{"compound": "rhombohedral GaIn3AsSb3", "space_group": "No. 160", "system": "(11-20) facet, 6.7 Å thick film", "method": "GGA-PBEsol", "remark": "doubtful: the gap is so narrow that the bands may be crossed or inverted", "calculated band-gap energy [eV]": 0.12}
{"compound": "SnZnCo", "system": "(100)-oriented slab, approximately 10 Å thick, indexed in the ordered unit cell, with Cu on the outermost Co sites", "method": "HSE06", "remark": "doubtful: a missing or small moment may come from starting with too little spin, or none", "work function [eV]": 4.55}
{"compound": "orthorhombic Ti2CaN3", "space_group": "No. 71", "system": "(0 1 0) facet, 8.3 Å thick film", "method": "PET-OMat-S (machine-learned potential)", "surface energy per unit area [J/m^2]": 1.10}
{"compound": "Al8Ru", "system": "(100)-oriented slab, approximately 13 Å thick, {110} in cubic notation, with titanium replacing the outermost aluminum", "method": "HISS", "total magnetic moment per atom [μB per atom]": 0.35}
{"compound": "orthorhombic Al2Ga2P3As", "space_group": "No. 35", "method": "r²SCAN", "cell volume per atom [Å^3/atom]": 20.9}
{"compound": "ScRhCu4", "space_group": "F-43m", "system": "Lu substituting for Sc, 1 in 4", "method": "HSE06", "average DOS within approximately ±0.4 eV of the Fermi level [states/eV per atom]": 0.470}
{"compound": "Bi2Sc2Sb2Te9", "system": "Sb_Sc^{0} (site 1 of 2) in a sheet, simulation box of 30 atoms", "method": "MS1", "remark": "doubtful", "valence band maximum below the vacuum level [eV]": 5.26}
{"compound": "Ti6CoCu", "space_group": "I4/mmm", "system": "(100) surface, 10.5 Å film", "method": "HSE06", "calculated band-gap energy [eV]": 0.00}
{"compound": "monoclinic In4Nb3Hf5", "space_group": "No. 8", "method": "MACE-MPA-0 (machine-learned potential)", "remark": "doubtful: it relaxed to a cell whose proportions differ from the given one's by over 8%", "formation energy per atom [eV atom⁻¹]": -0.07}
{"compound": "monoclinic SnCrRbSe4", "space_group": "No. 6", "system": "V_Se^{0} (site 2 of 4), simulation box of 28 atoms", "method": "r²SCAN", "mean outward NN displacement Δr around the defect [Å]": 0.085, "greatest distance moved by any host atom [Å]": 1.819}
{"compound": "W2Ru3Ir3", "space_group": "P-6m2", "system": "neutral W-on-Ru antisite, 24-atom cell, from the pure elements", "method": "PET-OMat-S (machine-learned potential)", "formation energy [eV]": 0.49}
{"compound": "monoclinic Sn2CdPbSe4", "space_group": "No. 6", "system": "V_Sn^{0} (site 1 of 2), simulation box of 32 atoms", "method": "HSE06", "calculated energy gap between occupied and unoccupied states [eV]": 0.086}
{"compound": "orthorhombic CuZr2Ge4", "space_group": "No. 63", "system": "(0 0 1) facet, 3.8 Å thick film", "method": "GGA-PBEsol", "average nearest-neighbor distance ⟨d_NN⟩ [Å]": 2.516, "slab thickness between the outermost nuclei [Å]": 2.566, "shortest interatomic distance [Å]": 2.291}
{"compound": "tetragonal NiZnYGe2", "space_group": "No. 119", "system": "(1 0 0) facet, 6.0 Å thick film", "method": "r2SCAN+rVV10", "remark": "doubtful", "average DOS within approximately ±0.2 eV of the Fermi level [states/eV per atom]": 0.514}
{"compound": "rhombohedral Cu3Ba3Si2", "space_group": "No. 166", "system": "H_i^{0}, simulation box of 32 atoms", "method": "GGA-PBEsol", "average DOS within approximately ±0.4 eV of the Fermi level [states/eV per atom]": 0.383}
{"compound": "Al3ZnTi2", "system": "(100)-oriented slab, with a thickness of about 8 Å, orientation given in the ordered crystal's own axes", "method": "WC", "work function [eV]": 3.77}
{"compound": "orthorhombic Rh3Mn2La2B4", "space_group": "No. 69", "method": "PBEsol+DMFT", "calculated band-gap energy [eV]": 0.00}
{"compound": "tetragonal Zr2YN3", "space_group": "No. 139", "system": "(0 0 1) facet, 20.9 Å thick film", "method": "r2SCAN+D3(BJ)", "average DOS within approximately ±0.2 eV of the Fermi level [states/eV per atom]": 0.223}
{"compound": "rhombohedral W3Te4", "space_group": "No. 148", "system": "(10-11) facet, 14.1 Å thick film", "method": "SOGGA", "remark": "doubtful: it includes the strain energy of another functional's geometry", "surface energy per unit area [J/m^2]": 0.38}
{"compound": "orthorhombic SnAg2Se2Te", "space_group": "No. 36", "system": "(0 1 0) facet, 11.3 Å thick film", "method": "HSE06", "calculated lowest direct bandgap [eV]": 1.392}
{"compound": "ScZrBi", "space_group": "I4/mmm", "method": "GGA-PBEsol", "average DOS within approximately ±0.4 eV of the Fermi level [states/eV per atom]": 0.922}
{"compound": "hexagonal Al2InC", "space_group": "No. 194", "system": "(10-10) facet, 13.5 Å thick film", "method": "HSE06", "calculated band-gap energy [eV]": 0.00}
{"compound": "orthorhombic PtRh5Cr6", "space_group": "No. 71", "system": "(0 0 1) facet, 16.7 Å thick film", "method": "GGA-PBEsol", "remark": "doubtful: the cells may be in different spin or electronic states, so their differences needn't come from the stated change", "largest atomic spin magnetic moment [Bohr magnetons]": 2.583}
{"compound": "monoclinic GaAu2Te3", "space_group": "No. 9", "method": "r²SCAN", "average DOS within approximately ±0.4 eV of the Fermi level [states/eV per atom]": 0.369}
{"compound": "hexagonal AlRuTi6C4", "space_group": "No. 187", "method": "GGA-PBEsol", "average DOS within approximately ±0.4 eV of the Fermi level [states/eV per atom]": 0.391}
{"compound": "tetragonal Ga2Pd9Ta", "space_group": "No. 123", "system": "Pd_Ta^{0}, simulation box of 48 atoms", "method": "HSE06", "remark": "doubtful: the cells may differ in a second way, such as a distortion that only some of them made, so their differences needn't come from the stated change", "average DOS within approximately ±0.4 eV of the Fermi level [states/eV per atom]": 0.366}
{"compound": "Fe3Co2Si3", "space_group": "Cmmm", "method": "GGA-PBEsol", "remark": "doubtful: the cell and its end members may not have kept one structure", "energy of mixing ΔE_mix (reference states: Fe5Si3 and Co5Si3, both in space group Cmmm) [meV per atom]": 36.68}
{"compound": "orthorhombic Rh3GeBi2", "space_group": "No. 36", "system": "(0 1 0) facet, 10.1 Å thick film", "method": "GGA-PBEsol", "work function [eV]": 4.52}
{"compound": "Cr2W", "system": "(001)-oriented slab, ≈13 Å thick, Cr → V substitution at the outermost Cr sites", "method": "GGA-PBEsol", "total magnetic moment per atom [μB per atom]": 0.33}
{"compound": "monoclinic AlIn3Sb4", "space_group": "No. 8", "system": "Si_Sb (site 7 of 8), site fraction 1/16", "method": "r²SCAN", "calculated largest spacing between adjacent energy levels near the Fermi level [eV]": 0.489, "calculated energy gap between occupied and unoccupied states [eV]": 0.000}
{"compound": "tetragonal La5CS4", "space_group": "No. 87", "system": "(1 1 0) facet, 19.3 Å thick film", "method": "optB88-vdW", "remark": "doubtful: it includes the strain energy of another functional's geometry", "surface energy per unit area [J/m^2]": 0.99}
{"compound": "orthorhombic IrSr2O3", "space_group": "No. 71", "system": "(1 0 0) facet, 7.3 Å thick film", "method": "r²SCAN", "average DOS within approximately ±0.2 eV of the Fermi level [states/eV per atom]": 0.398}